First-principles data

Q: What does DFT-r2SCAN give for Ge2MgO8Sr3 [C2/c, no. 15] (at 300 K)?
A: The percentage ratio of third-order to harmonic forces under classical thermal sampling is 16, the four-phonon share of heat-carrying phonon scattering in per cent is 18 and the coherences' conductivity κC as a percentage of total lattice thermal conductivity is 41.

Q: What does r2SCAN+rVV10 give for Al2InSb3 [Cc, no. 9] (at 300 K)?
A: The percentage ratio of third-order to harmonic forces under classical thermal sampling is 18, the four-phonon share of heat-carrying phonon scattering in per cent is 14 and the coherences' conductivity κC as a percentage of total lattice thermal conductivity is 1.

Task: estimate the r2SCAN+rVV10 result for In4Se3S [P63mc] (at 300 K).
Answer: percentage ratio of third-order to harmonic forces under classical thermal sampling 19, four-phonon share of heat-carrying phonon scattering in per cent 15 and coherences' conductivity κC as a percentage of total lattice thermal conductivity 1

Task: estimate the r2SCAN+rVV10 result for sulvanite-type Cu3VTe4 [P-43m] (at 600 K).
Answer: percentage ratio of third-order to harmonic forces under classical thermal sampling 28, four-phonon share of heat-carrying phonon scattering in per cent 20 and coherences' conductivity κC as a percentage of total lattice thermal conductivity 2

Q: What does DFT-r2SCAN give for Cu3SSe2TaTe [Cm, no. 8] (at 600 K)?
A: The percentage ratio of third-order to harmonic forces under classical thermal sampling is 27, the four-phonon share of heat-carrying phonon scattering in per cent is 14 and the coherences' conductivity κC as a percentage of total lattice thermal conductivity is 4.

Q: What does r2SCAN+U give for CuNi3O4 [Cmmm] (at 600 K)?
A: The percentage ratio of third-order to harmonic forces under classical thermal sampling is 25, the four-phonon share of heat-carrying phonon scattering in per cent is 18 and the coherences' conductivity κC as a percentage of total lattice thermal conductivity is 8.

Task: estimate the DFT-r2SCAN result for IrO6PdSr2 [C2/m, no. 12] (at 300 K).
Answer: percentage ratio of third-order to harmonic forces under classical thermal sampling 16, four-phonon share of heat-carrying phonon scattering in per cent 9 and coherences' conductivity κC as a percentage of total lattice thermal conductivity 4

Task: estimate the DFT-r2SCAN result for BiBO3 (bismuth orthoborate) [P21/c, no. 14] (at 300 K).
Answer: percentage ratio of third-order to harmonic forces under classical thermal sampling 14, four-phonon share of heat-carrying phonon scattering in per cent 15 and coherences' conductivity κC as a percentage of total lattice thermal conductivity 18

Q: What does DFT-r2SCAN give for Al2GeO4 [Ama2, no. 40] (at 300 K)?
A: The percentage ratio of third-order to harmonic forces under classical thermal sampling is 15, the four-phonon share of heat-carrying phonon scattering in per cent is 11 and the coherences' conductivity κC as a percentage of total lattice thermal conductivity is 3.

Task: estimate the DFT-r2SCAN result for AgO6SnTe [C2/c, no. 15] (at 300 K).
Answer: percentage ratio of third-order to harmonic forces under classical thermal sampling 14, four-phonon share of heat-carrying phonon scattering in per cent 8 and coherences' conductivity κC as a percentage of total lattice thermal conductivity 3

Q: What does DFT-r2SCAN give for hexagonal lanthanum oxide (at 300 K)?
A: The percentage ratio of third-order to harmonic forces under classical thermal sampling is 15, the four-phonon share of heat-carrying phonon scattering in per cent is 13 and the coherences' conductivity κC as a percentage of total lattice thermal conductivity is 7.

Q: What does r2SCAN+rVV10 give for NiS5Ta [Cmcm, no. 63] (at 300 K)?
A: The percentage ratio of third-order to harmonic forces under classical thermal sampling is 18, the four-phonon share of heat-carrying phonon scattering in per cent is 6 and the coherences' conductivity κC as a percentage of total lattice thermal conductivity is 2.

Task: estimate the r2SCAN+rVV10 result for Ba5CrN5 [C2/m, no. 12] (at 600 K).
Answer: percentage ratio of third-order to harmonic forces under classical thermal sampling 21, four-phonon share of heat-carrying phonon scattering in per cent 9 and coherences' conductivity κC as a percentage of total lattice thermal conductivity 16

Task: estimate the DFT-r2SCAN result for CuUO4 (copper uranate) [P21/c, no. 14] (at 600 K).
Answer: percentage ratio of third-order to harmonic forces under classical thermal sampling 22, four-phonon share of heat-carrying phonon scattering in per cent 11 and coherences' conductivity κC as a percentage of total lattice thermal conductivity 11

Task: estimate the r2SCAN+U+rVV10 result for O1-CoO2 [P-3m1] (at 300 K).
Answer: percentage ratio of third-order to harmonic forces under classical thermal sampling 12, four-phonon share of heat-carrying phonon scattering in per cent 5 and coherences' conductivity κC as a percentage of total lattice thermal conductivity 0.00

Task: estimate the r2SCAN+rVV10 result for cubic cesium hexabromostannate (at 300 K).
Answer: percentage ratio of third-order to harmonic forces under classical thermal sampling 24, four-phonon share of heat-carrying phonon scattering in per cent 19 and coherences' conductivity κC as a percentage of total lattice thermal conductivity 16